Computed values

crystal & system & method & remark & result \\
\hline
the reaction Si2H6* → 2 SiH3* on Rh(111) precovered with 6.0 Cl per nm² & 1.01 nm² cell & harmonic transition-state theory on r²SCAN+rVV10//rev-vdW-DF2 & the same calculation in rev-vdW-DF2 missed its lab check on clean surfaces' barriers; a bond is so stretched that an adsorbate may be little more than its pieces; an adsorbed state may be short-lived; the path may rise further; only an estimate, as no saddle converged; the slab's lower magnetic state isn't used; further bonds break past the saddle & log10 of the backward rate constant in s⁻¹ (300 °C, per site at unit coverages) -20.9 \\
the second transition state in the aqueous cleavage of the Si-N bond of Si(NHSiH3)2(OH)-NHSiH3 (a cluster model of silicon nitride) by NH2O⁻ & 3 further explicit waters, etchant at 1 mol/L, associative path; at this point: H transfer & B3LYP-D4/C-PCM & - & Si-N distance (bond to the leaving group) 1.919 Å; magnitude of the imaginary frequency 962 cm-1 \\
the aqueous cleavage of the Si-N bond of Si(NH2)3-N(CH3)2 (a cluster model of SiCN) by water & 3 further explicit waters, in pure water, associative path & LC-ωPBE-D3(BJ)/SMD//B3LYP-D4 & this method missed its lab check; the change with temperature is unreliable; ωB97M-V's Si-N barriers are far below those from measured etch rates & log10 of the Eyring rate per bond in s⁻¹ (80 °C, in pure water) 4.0; log10 of the Eyring rate per bond in s⁻¹ (160 °C, in pure water) 4.2 \\
baddeleyite (zirconia) & C interstitial ($\mathrm{C_{i}}$), charge +4, C1 symmetry, local vibrational mode: the 2nd highest of 4 & RPBE at r²SCAN's lattice & its lab check passed, but had no case like this; the structure may be metastable in r2SCAN & harmonic wavenumber 1387 cm-1 \\